Compound; Symmetry; System; Method; Result
C15 HfZn₂; -; neutral B at an interstitial site (Bᵢ), 24-site supercell, μ_Zn at the Zn-rich limit; MACE-MPA-0 (machine-learned potential); ΔEf 1.54 eV
fcc Ca; Fm-3m; (110) surface, 9.6 Å film; PET-OMAD-S (machine-learned potential); specific surface energy 0.50 J m-2
FeC2N2Te2; C2/m; -; GLLB-SC; hole effective mass (harmonic mean over directions) 1.384 m_0
SnGeBi₄Te₈; C2/m; isolated sheet, number of layers: 2; LDA; IP 5.13 eV